Q: What does r2SCAN+U+rVV10 give for the (001) surface of V7SrBa16I48 [P-1, triclinic]?
A: The surface energy is 0.4 J/m2.

Q: What does DFT (r2SCAN) give for the (02-21) surface of AlFe4Si3 [R3, rhombohedral]?
A: The surface energy is 2.1 J/m2.

Q: What does r2SCAN+U give for the (0001) surface of molybdenum(III) oxide [R-3c, rhombohedral]?
A: The surface energy is 1.5 J/m2.

Task: estimate the r2SCAN+rVV10 result for the (105) surface of Bi2Mn2Ba [I4/mmm, tetragonal].
Answer: surface energy 0.6 J/m2

Q: What does r2SCAN+rVV10 give for the (01-11) surface of TaAu2AgTe4 [P3m1, trigonal] (remark: perhaps lowered by a distortion)?
A: The surface energy is 0.3 J/m2.

Q: What does r2SCAN+rVV10 give for the (100) surface of HgSiI2 [Pmma, orthorhombic]?
A: The surface energy is 0.1 J/m2.

Task: estimate the DFT (r2SCAN) result for the (10-2) surface of CoFeSi2 [P2_1, monoclinic].
Answer: surface energy 2.3 J/m2

Task: estimate the DFT (r2SCAN) result for the (001) surface of Zn3AsTe2 [Cmc21].
Answer: surface energy 0.3 J/m2

Q: What does r2SCAN+rVV10 give for the (110) surface of rubidium perrhenate [I4_1/a, tetragonal]?
A: The surface energy is 0.3 J/m2.

Q: What does DFT (r2SCAN) give for the (201) surface of NiCoSi4 [P4/mmm, tetragonal] (spin-restricted)?
A: The surface energy is 1.7 J/m2.

Task: estimate the r2SCAN+rVV10 result for the (113) surface of Cs2(N3)I [P4/mbm].
Answer: surface energy 0.3 J/m2

Task: estimate the DFT (r2SCAN) result for the (10-10) surface of OsRe3ZrY [P-6m2, hexagonal].
Answer: surface energy 2.5 J/m2

Task: estimate the r2SCAN+rVV10 result for the (112) surface of GaFe2W2Sb [I-42d, tetragonal] (spin-restricted) (remark: may be polar).
Answer: surface energy 2.7 J/m2

Task: estimate the DFT (LDA) result for the (010) surface of PbYGe2 [Cmcm, orthorhombic].
Answer: surface energy 0.3 J/m2

Q: What does DFT (r2SCAN) give for the (116) surface of CoFe2 [P4/mmm, tetragonal]?
A: The surface energy is 2.9 J/m2.

Q: What does DFT (r2SCAN) give for the (10-1) surface of MoHf2C3 [C2/m, monoclinic]?
A: The surface energy is 1.6 J/m2.